DFT results

Task: estimate the PBEsol result for Na5CuO4 in C2/m.
Answer: elastic Debye temperature 380.5 K

Q: What does PBEsol give for Y2PdAuAl4 in Amm2?
A: The elastic Debye temperature is 385.7 K.

Task: estimate the PBEsol result for Ti2Zr4N3 in Cm.
Answer: elastic Debye temperature 505.7 K

Q: What does PET-OMat-S (machine-learned potential) give for Cu2Sc2S3Te in C2?
A: The elastic Debye temperature is 318.0 K.

Q: What does PBEsol give for MgHg2Zn5S8 in P3m1?
A: The elastic Debye temperature is 273.2 K.

Q: What does HSE06 give for ZrZnGa2 in P4/mmm?
A: The elastic Debye temperature is 406.6 K.

Q: What does PBEsol give for V3Nb3Pt2 in Pmm2?
A: The elastic Debye temperature is 385.5 K.

Task: estimate the PET-OMAD-S (machine-learned potential) result for In2SnTe2S3 in P1.
Answer: elastic Debye temperature 127.1 K

Task: estimate the r2SCAN result for Cs2RbWO3F3 in R3.
Answer: elastic Debye temperature 217.3 K

Q: What does GAM give for In3AlAs2Sb2 in Pmm2?
A: The elastic Debye temperature is 228.7 K.

Q: What does PET-OMat-S (machine-learned potential) give for Ga6PSb5 in Pmm2?
A: The elastic Debye temperature is 261.4 K.

Q: What does PET-MAD-S 1.6 (machine-learned potential) give for PtSnS in Pca21?
A: The elastic Debye temperature is 322.3 K.

Task: estimate the PET-OMAD-S (machine-learned potential) result for MgHgS2 in R3m.
Answer: elastic Debye temperature 203.4 K

Q: What does PBEsol give for Zr2CuHg in P4/mmm?
A: The elastic Debye temperature is 236.5 K.

Task: estimate the PET-MAD-S 1.6+D3(BJ) (machine-learned potential) result for BeZnS2 in Cm.
Answer: elastic Debye temperature 487.9 K

Task: estimate the PET-MAD-S 1.6 (machine-learned potential) result for In5NP4 in Imm2.
Answer: elastic Debye temperature 303.2 K

Q: What does HSE06 give for SrB2ZrS3O3 in P1?
A: The elastic Debye temperature is 384.5 K.

Q: What does PBEsol give for TaNbMo2 in P4/mmm?
A: The elastic Debye temperature is 367.4 K.

Q: What does PBEsol give for VTi3C4 in Cmmm?
A: The elastic Debye temperature is 968.0 K.

Task: estimate the PBEsol result for Sc6Bi3TeSe2 in C2/m.
Answer: elastic Debye temperature 277.0 K

Q: What does PBEsol give for MgIn2ZrN4 in I-42m?
A: The elastic Debye temperature is 394.9 K.

Task: estimate the r2SCAN result for KNaLi2Be4Sb3P in Cm.
Answer: elastic Debye temperature 335.7 K

Q: What does PBEsol give for Sc7GaN8 in Cmmm?
A: The elastic Debye temperature is 837.9 K.

Task: estimate the LDA+U result for BTaO4 in F-43m.
Answer: elastic Debye temperature 396.9 K

Q: What does PBEsol give for LuScIn2N4 in R-3m?
A: The elastic Debye temperature is 499.6 K.

Task: estimate the PBEsol result for ZrAlGa2 in P4/mmm.
Answer: elastic Debye temperature 347.5 K

Task: estimate the PBEsol result for In4AsBi3 in Pmm2.
Answer: elastic Debye temperature 154.2 K

Q: What does GFN1-xTB (tight binding) give for Al4InNPAs3 in Cm?
A: The elastic Debye temperature is 319.9 K.

Q: What does PET-OMAD-S (machine-learned potential) give for GaAl2B2P5 in Imm2?
A: The elastic Debye temperature is 579.4 K.

Q: What does PBEsol give for FrBe2BO3F2 in R32?
A: The elastic Debye temperature is 384.6 K.

Q: What does BEEF-vdW give for CdNbPd2 in P4/mmm?
A: The elastic Debye temperature is 298.4 K.

Task: estimate the PBEsol result for In4GaBAs6 in C222.
Answer: elastic Debye temperature 272.4 K